Calculated properties

a single Ru adatom at a close-packed step of Au(100) by RPBE (remark: the adatom is metastable, as it's lower once it enters or rearranges the surface) -> energy at the step's foot relative to the terrace -0.124 eV
reaction Ni(tmeda)(CH3)Cl* → Ni(tmeda)Cl* + CH3* on Al-terminated NiAl(100), tmeda: tetramethylethylenediamine by harmonic transition-state theory on r2SCAN+rVV10//rev-vdW-DF2 (remark: the same calculation in rev-vdW-DF2 missed its lab check on barriers; the saddle has no imaginary mode on a rigid slab) -> log10 of the backward rate constant in s⁻¹ (300 °C, per site at unit coverages) -1.5
*RuCl2(CO)3 → *RuCl(CO)3 + *Cl on Ru(0001) predosed with silicon to 11.8 atoms nm⁻², slab cell with a surface area of 1.02 nm² by harmonic transition-state theory on rev-vdW-DF2 (remark: this method missed its lab check on clean surfaces' barriers; the surface itself rearranges; an adsorbed state may be short-lived; it may split as it lands; the layer has a lower arrangement that the search missed; an earlier saddle may be higher; may be too fast, as any rise to the separated fragments isn't counted) -> log10 of the forward rate constant in s⁻¹ (200 °C) 11.2, log10 of the forward rate constant in s⁻¹ (300 °C) 11.5, log10 of the forward rate constant in s⁻¹ (400 °C) 11.7
(-111) surface of β-ZrF4, reaction Zr* + F* + H2(g) → ZrH* + HF(g) at a top Zr atom (originally bonded to 6 F), 1.80 nm² slab cell by rev-vdW-DF2//r2SCAN+rVV10 (remark: not checked against measurements) -> reaction energy of the ligand's uptake 2.23 eV
amorphous In-Ga oxide (In:Ga = 1:2), O atom (bonded to 1 In and 2 Ga; 3.88 Å from the defect) at interstitial H (charge +1; as a hydroxyl; nearest metals Ga at 2.4 Å, In at 2.8 Å, Ga at 2.8 Å, In at 3.0 Å and Ga at 3.1 Å) by r²SCAN (remark: not checked against measurements; a learned potential made the glass; without the cell's charged background, about 0.2 eV higher per unit of positive charge; with the core hole its sign may differ) -> initial-state O 1s binding-energy shift (relative to its element's mean in the defect-free film) 0.21 eV, initial-state O 1s binding-energy shift (relative to the same atom without the defect) 0.08 eV
α-quartz SiO2 (space group P3_221, #154), N_O–Li_i, charge -1, spin 1/2, about C1 symmetry, nucleus: O with 2 Si at 1.60 to 1.66 Å, 1.66 Å from the atom with the most spin by HSE (remark: this charge is never the stable one) -> isotropic ¹⁷O hyperfine coupling a -74.4 MHz, axial ¹⁷O hyperfine coupling b (A∥ = a + 2b) -3.24 MHz, quadrupole coupling eQVzz/h of ¹⁷O -5.86 MHz, field-gradient asymmetry η 0.12, net spin on the atom (in its Voronoi cell) 0.034 electrons, net s spin on the atom (in its PAW sphere) 0.008 electrons
amorphous InGaZnO_x (In/Ga/Zn molar ratio 3/1/1), O atom (bonded to 1 In and 2 Ga; 2.67 Å from the defect) at an O vacancy holding one H (charge +1; as H on metal; the missing O was bonded to 3 In and 1 Zn; nearest metals In at 2.1 Å, In at 2.2 Å, Zn at 2.2 Å, In at 2.4 Å and Ga at 2.9 Å) by LAK on r2SCAN geometries (remark: such values missed their lab check; a learned potential made the glass) -> quadrupole coupling C_Q of ¹⁷O 4.61 MHz
F⁻-induced scission of the In–O bond of In(OH)2(H2O)-OSi(OH)3 (a model cluster for In silicate) in water, with 3 extra explicit water molecules and 1 M etchant, route where the new group first attaches to the metal by r2SCAN-D4/SMD//B3LYP-D4 (remark: this method missed its lab check; the change with temperature is unreliable; the metal has fewer neighbors than in many solids, so may react far more easily than its film; the metal may hold too few waters; ωB97M-V's barriers on metals are below measured ones; forms with a further bridge, which can be much lower, were left out) -> log10 of the Eyring rate per bond in s⁻¹ (80 °C, 1 mol/L of etchant) 9.4
amorphous Ga2O3, O atom (neighbours Ga at 1.85 Å (which has 4 O), Ga at 1.86 Å (4 O), Ga at 1.92 Å (5 O)), defect-free, quenched sample 5, 1 eV broadening, energy scale calibrated to ZnO's measured peak by LAK with a full core hole on r2SCAN geometries (remark: not checked against measurements; a learned potential made the glass) -> peak cross-section of the O K-edge absorption (1st of 2 peaks) 1.28 Mb, peak cross-section of the O K-edge absorption (2nd of 2 peaks) 0.97 Mb
beta-Si3N4 (0001) surface, 6.0 NH2/nm² + 6.0 NH/nm², reaction N-H* + TaCl5 → N-TaCl4* + HCl (first ligand exchange), in-plane supercell area 1.50 nm² by r2SCAN+rVV10 (remark: not checked against measurements; other bonds change too) -> reaction energy (from the separated reactants to the separated products) -0.95 eV
amorphous InGaZnO_x (In/Ga/Zn molar ratio 2/1/3), O atom (bonded to 2 In and 2 Zn; 3.49 Å from the defect) at an O vacancy holding one H (charge -1; as H on metal; the missing O was bonded to 1 In and 3 Zn; nearest metals In at 1.6 Å, Zn at 2.0 Å, Zn at 2.0 Å, Zn at 2.2 Å and Zn at 3.1 Å) by r²SCAN (remark: such values missed their lab check; a learned potential made the glass; it may ionize in a larger cell; metals trap two of the electrons, and in HSE06 such forms are almost never as stable as charge +1) -> quadrupole coupling C_Q of ¹⁷O 4.18 MHz, field-gradient asymmetry η 0.53
CH3C(O)OOH + SiF(OH)2(CH2SiH3) reaction yielding CH3COOH + SiF(OH)2(OCH2SiH3) in water, 1 M in pure H2O, no dissociation, no explicit solvent waters by DLPNO-CCSD(T)/CBS//B3LYP-D4 plus ωB97M-V/SMD solvation (remark: checked against only a few measurements) -> Gibbs energy of reaction at 25 °C -309.1 kJ/mol
a-InGaZnO4 (6.9 OH/nm²), surface O atom (bonded to 2 Ga; 1.0 Å below the adsorbate-free surface's top heavy atom) beside the adsorbed product of the step O-H* + O-Ta(NMe2)4* → (O)2Ta(NMe2)3* + HNMe2 (earlier: Ta(NMe2)5 binds at O-H and loses NMe2 as HNMe2), coverage 0.86 × 10¹⁴ cm⁻² by r2SCAN+rVV10 (remark: one small patch, and a learned potential made the glass; the surface is metastable, as it has a lower form; the product may have lower forms) -> shortest bond length O-Ga 1.77 Å, longest bond length O-Ga 1.82 Å
Cu2O (space group Pn-3m), K migration by the interstitial mechanism, path: the lowest for long-range travel, charge +1 by HSE (remark: a rival form or path lies close; not checked against measurements) -> migration volume (positive if pressure raises the barrier) -13.7 Å³, slope of the migration barrier with tensile biaxial strain in the (001) plane (minimum over orientations) -22 meV/%, slope of the migration barrier with tensile biaxial strain in the (001) plane (maximum over orientations) 55 meV/%, slope of the migration barrier with tensile strain under uniaxial stress along [110] (minimum over orientations) -52 meV/%, slope of the migration barrier with tensile strain under uniaxial stress along [110] (maximum over orientations) 37 meV/%
wet-etch scission of the Si-Si bond of the Si-rich SiN_x model cluster SiH2(NH2)-SiH3 by HF, explicit solvation by 3 further H2O, 1 mol dm⁻³ etchant, by an associative mechanism by PBE0-D3(BJ)/SMD//B3LYP-D4 (remark: this method missed its lab check; probably overstates the barrier, as another protonated group would leave first) -> Gibbs energy barrier at 25 °C (largest rise from the reactants or any minimum reached first) 85.3 kJ/mol, log10 of the Eyring rate per bond in s⁻¹ (25 °C, 1 mol/L of etchant) -2.1
isolated Rh atom dissolved in a-SiOC (9% C, no H), 0 charge state, average over supercells by HSE06 on r2SCAN geometries (remark: not checked against measurements; the glass is a bond-switching model) -> barrier to migrate 10 Å from its lowest site 2.06 eV
O vacancy near the interface of SiO2 on polar GaN surfaces, 1.1 Å into the amorphous SiO2 from interface 2, the N face, (000-1), of GaN against SiO2, total charge +1, reaction: Si-H-Si → Si-Si + H on a nearby anion by HSE06 + transition-state theory with a kT/h prefactor (remark: one path at one site in one model; not checked against measurements) -> log10 of the zero-point-corrected forward rate per second (at 125 °C) -10.2, log10 of the zero-point-corrected forward rate per second (at 400 °C) -0.5, log10 of the zero-point-corrected reverse rate per second (at 125 °C) -13.2, log10 of the zero-point-corrected reverse rate per second (at 400 °C) -2.3
cubic Y2O3 (space group Ia-3), Ca on Y's site next to Ge on Y's site, charge +1, spin 1/2, on the Y site with 6 O at a mean 2.28 Å and the Y site with 6 O at a mean 2.28 Å, about C1 symmetry, nucleus: Ca with 6 O at 2.32 to 2.60 Å, part of the defect, 2.38 Å from the atom with the most spin by HSE (remark: the isotropic part lacks core polarization) -> principal ⁴³Ca hyperfine value (smallest in size) 2.47 MHz, principal ⁴³Ca hyperfine value (middle in size) 2.80 MHz, principal ⁴³Ca hyperfine value (largest in size) 2.84 MHz
AlN(10-10) with every surface Al capped by one OH and every surface N by one H, reaction O-H* + ZnEt2 → O-ZnEt* + C2H6 (first ligand exchange), A_cell = 0.93 nm² by HSE06-D3(BJ)//r2SCAN+rVV10 -> calculated gap of the thin slab with its surface states (before the step) 5.86 eV, highest occupied level of the slab (before the step, relative to vacuum) -7.55 eV, lowest unoccupied level of the slab (before the step, relative to vacuum) -1.69 eV, calculated gap of the thin slab with its surface states (at the transition state) 4.32 eV, calculated gap of the thin slab with its surface states (after the step, with any gaseous product gone) 4.94 eV, highest occupied level of the slab (after the step, with any gaseous product gone, relative to vacuum) -6.72 eV
antipolar Pbca-HfO2 with 6.25% of the host cations replaced by scandium and 3.12% by tungsten, stress-free, Hf29Sc2WO64 SQS supercell, one configuration by r²SCAN (remark: not checked against measurements) -> shortest edge of the pseudocubic cell 4.998 Å, middle edge of the pseudocubic cell 5.057 Å, longest edge of the pseudocubic cell 5.221 Å
a Si vacancy near the interface of SiO2 on Si0.5Ge0.5(001) strained to Si, 0.6 Å into the amorphous SiO2 from interface 1, at a site bonded to 1 Ge + 2 O + 1 Si by TASK (remark: one site in one model; its rebonding leaves an atom further out short of a bond; not converged with the cell's size; the same calculation in HSE06 missed its lab check) -> transition level above valence band of Si0.5Ge0.5 (-1/-2) 0.58 eV
substitutional germanium on an tantalum site in a-TaB2, mean value over the sites sampled by PBEsol on r2SCAN geometries (remark: not checked against measurements; a learned potential made the glass; only 2 sites gave a value; sites were chosen for an easy hop of the host's atom) -> binding energy to a neighbouring Ta vacancy (positive if they attract) 0.46 eV
CH3OH(ads) → CH2OH(ads) + H(ads) on Rh(111) at a PF3 precoverage of 3.0 nm⁻², slab cell with a surface area of 1.01 nm² by RPBE//rev-vdW-DF2 (remark: not checked against measurements) -> reaction energy (each species adsorbed separately) 0.14 eV
amorphous InGaZnO_x (In/Ga/Zn molar ratio 1/3/6), Zn atom (bonded to 4 O; 2.66 Å from the defect) at an O vacancy holding two H (charge +2; as one H on metal and a hydroxyl; the missing O was bonded to 4 Zn; nearest metals Zn at 1.8 Å, Zn at 2.1 Å, Zn at 2.7 Å, Zn at 2.9 Å and Ga at 3.5 Å) by HSE06 on r2SCAN geometries (remark: such values missed their lab check; a learned potential made the glass) -> quadrupole coupling C_Q of ⁶⁷Zn 17.4 MHz